HSE06-D3(BJ)//r2SCAN+rVV10 gives the reaction Ga* + 3 F* + 3 HCl(g) → Ga vacancy + GaCl3(g) + 3 HF(g) at a top Ga atom (originally bonded to 5 F) on fivefold site on the (01-12) surface of GaF<sub>3</sub> (2.01 nm² cell) (remark: r2SCAN+rVV10 missed its lab check on which materials etch) an overall reaction energy per atom removed of 2.89 eV.